At the PBEsol ΔSCF on r²SCAN+rVV10 geometries level, a C atom (bonded to 3 H, and to Al and 2 Ni of the surface) of intact adsorbed CH3 on bare NiAl(110) (coverage 1.08 per nm²) (remark: its lab check passed, but had no case like this) shows a C 1s core-electron binding energy (CEBE) from E<sub>F</sub> on a scale anchored to one measured line of 284.18 eV.